Computed values

When YLuV2O8 (I-4, No. 82) is calculated with DFT (r2SCAN) (remark: doubtful: it includes the strain energy of another functional's geometry), the energy of mixing from LuVO4 and YVO4 in the I41/a structure is 0.951 meV/atom.